Simulation summary

Task: estimate the GW (G0W0@PBEsol) result for ordered Al<sub>0.75</sub>Ga<sub>0.25</sub>As [P-43m].
Answer: calculated smallest direct gap 1.836 eV
Experiment gives Al0.75Ga0.25As (alloy, F-43m) a smallest direct gap of 2.42 eV (300 K, Schottky barrier photoresponse).